First-principles data

crystal; case; theory; remark; ¹⁷O quadrupole coupling constant (C_Q) [MHz]; asymmetry parameter η of the electric field gradient tensor
amorphous InGaZnO4; "O atom (of a hydroxyl; neighbours In at 2.12 Å (which has 6 O), In at 2.12 Å (6 O); H at 0.963 Å; 0.96 Å from the defect) at an O vacancy holding two H (charge +2; as one H on metal and a hydroxyl; the missing O was bonded to 2 Ga and 1 Zn; nearest metals Ga at 1.8 Å, Ga at 1.9 Å, Zn at 2.5 Å, Zn at 3.9 Å and Ga at 3.9 Å)"; LAK on r2SCAN geometries; "such values missed their lab check; a learned potential made the glass; the sign means little, as η is near 1"; -7.75; 0.77